First-principles data

r2SCAN predicts that TaCrIr2 [No. 139] has a mean atoms-in-molecules (AIM) charge on Ta of 1.56 e, a mean atoms-in-molecules (AIM) charge on Cr of 0.92 e and a mean atoms-in-molecules (AIM) charge on Ir of -1.24 e.
r2SCAN predicts that BaAlV2O8 [No. 164] has a mean atoms-in-molecules (AIM) charge on Ba of 1.68 e, a mean atoms-in-molecules (AIM) charge on Al of 2.61 e, a mean atoms-in-molecules (AIM) charge on V of 2.27 e and a mean atoms-in-molecules (AIM) charge on O of -1.11 e.
r²SCAN+U predicts that GaNbVO6 [No. 102] has a mean atoms-in-molecules (AIM) charge on Ga of 2.05 e, a mean atoms-in-molecules (AIM) charge on Nb of 2.92 e, a mean atoms-in-molecules (AIM) charge on V of 2.26 e and a mean atoms-in-molecules (AIM) charge on O of -1.20 e.
r2SCAN predicts that ScPt2Al4 [No. 62] has a mean atoms-in-molecules (AIM) charge on Sc of 1.53 e, a mean atoms-in-molecules (AIM) charge on Pt of -4.02 e and a mean atoms-in-molecules (AIM) charge on Al of 1.63 e.
r2SCAN predicts that Hf4CoRu3 [Pmmm] has a mean atoms-in-molecules (AIM) charge on Hf of 1.52 e, a mean atoms-in-molecules (AIM) charge on Co of -1.09 e and a mean atoms-in-molecules (AIM) charge on Ru of -1.67 e.
r2SCAN gives Ba4SrIr [No. 12] a mean atoms-in-molecules (AIM) charge on Ba of 0.65 e, a mean atoms-in-molecules (AIM) charge on Sr of -0.74 e and a mean atoms-in-molecules (AIM) charge on Ir of -1.84 e.
r2SCAN gives TiCo4In [No. 216] a mean atoms-in-molecules (AIM) charge on Ti of 1.38 e, a mean atoms-in-molecules (AIM) charge on Co of -0.38 e and a mean atoms-in-molecules (AIM) charge on In of 0.15 e.
r²SCAN+rVV10 predicts that Ba2RhP [No. 160] has a mean atoms-in-molecules (AIM) charge on Ba of 0.85 e, a mean atoms-in-molecules (AIM) charge on Rh of -0.70 e and a mean atoms-in-molecules (AIM) charge on P of -1.00 e.
r2SCAN predicts that Rh4Cu2B3 [Amm2] has a mean atoms-in-molecules (AIM) charge on Rh of -0.19 e, a mean atoms-in-molecules (AIM) charge on Cu of 0.12 e and a mean atoms-in-molecules (AIM) charge on B of 0.18 e.
r2SCAN predicts that LaYPt10 [No. 47] has a mean atoms-in-molecules (AIM) charge on La of 1.80 e, a mean atoms-in-molecules (AIM) charge on Y of 1.98 e and a mean atoms-in-molecules (AIM) charge on Pt of -0.38 e.
r2SCAN predicts that GdAlO3 [Pm-3m] has a mean atoms-in-molecules (AIM) charge on Gd of 2.19 e, a mean atoms-in-molecules (AIM) charge on Al of 2.60 e and a mean atoms-in-molecules (AIM) charge on O of -1.60 e.
r2SCAN predicts that Sr2Pd3Ag [No. 194] has a mean atoms-in-molecules (AIM) charge on Sr of 1.32 e, a mean atoms-in-molecules (AIM) charge on Pd of -0.75 e and a mean atoms-in-molecules (AIM) charge on Ag of -0.39 e.
r²SCAN+rVV10 predicts that TiTeSe [No. 11] has a mean atoms-in-molecules (AIM) charge on Ti of 1.59 e, a mean atoms-in-molecules (AIM) charge on Te of -0.68 e and a mean atoms-in-molecules (AIM) charge on Se of -0.91 e.
r2SCAN gives CaMg2Ir [Pnma] a mean atoms-in-molecules (AIM) charge on Ca of 1.30 e, a mean atoms-in-molecules (AIM) charge on Mg of 1.34 e and a mean atoms-in-molecules (AIM) charge on Ir of -3.97 e.
r2SCAN predicts that Ba2SrAu2 [No. 127] has a mean atoms-in-molecules (AIM) charge on Ba of 1.11 e, a mean atoms-in-molecules (AIM) charge on Sr of 0.79 e and a mean atoms-in-molecules (AIM) charge on Au of -1.50 e.
r²SCAN+U gives FeGeF4 [No. 31] a mean atoms-in-molecules (AIM) charge on Fe of 1.60 e, a mean atoms-in-molecules (AIM) charge on Ge of 1.55 e and a mean atoms-in-molecules (AIM) charge on F of -0.79 e.
r2SCAN predicts that ErCo4B [No. 191] has a mean atoms-in-molecules (AIM) charge on Er of 1.58 e, a mean atoms-in-molecules (AIM) charge on Co of -0.27 e and a mean atoms-in-molecules (AIM) charge on B of -0.50 e.
r2SCAN gives Ca2Ir12P7 [No. 147] a mean atoms-in-molecules (AIM) charge on Ca of 1.40 e, a mean atoms-in-molecules (AIM) charge on Ir of -0.28 e and a mean atoms-in-molecules (AIM) charge on P of 0.08 e.
r²SCAN+rVV10 predicts that C8H10K2N2Zn [No. 15] has a mean atoms-in-molecules (AIM) charge on K of 0.85 e, a mean atoms-in-molecules (AIM) charge on Zn of 1.05 e, a mean atoms-in-molecules (AIM) charge on C of -0.43 e, a mean atoms-in-molecules (AIM) charge on N of -1.16 e and a mean atoms-in-molecules (AIM) charge on H of 0.30 e.
r2SCAN predicts that Ti2Pd5Pt [No. 55] has a mean atoms-in-molecules (AIM) charge on Ti of 1.61 e, a mean atoms-in-molecules (AIM) charge on Pd of -0.47 e and a mean atoms-in-molecules (AIM) charge on Pt of -0.86 e.
r2SCAN gives Ra2AmSbO6 [No. 166] a mean atoms-in-molecules (AIM) charge on Ra of 1.62 e, a mean atoms-in-molecules (AIM) charge on Am of 2.05 e, a mean atoms-in-molecules (AIM) charge on Sb of 3.00 e and a mean atoms-in-molecules (AIM) charge on O of -1.38 e.
r²SCAN+rVV10 gives Rb3SbH2 [P-1] a mean atoms-in-molecules (AIM) charge on Rb of 0.74 e, a mean atoms-in-molecules (AIM) charge on Sb of -1.02 e and a mean atoms-in-molecules (AIM) charge on H of -0.60 e.
r2SCAN predicts that V2Cr2Al [R-3m] has a mean atoms-in-molecules (AIM) charge on V of 0.40 e, a mean atoms-in-molecules (AIM) charge on Cr of -0.52 e and a mean atoms-in-molecules (AIM) charge on Al of 0.25 e.
r2SCAN predicts that sodium cerate [No. 12] has a mean atoms-in-molecules (AIM) charge on Na of 0.87 e, a mean atoms-in-molecules (AIM) charge on Ce of 2.26 e and a mean atoms-in-molecules (AIM) charge on O of -1.33 e.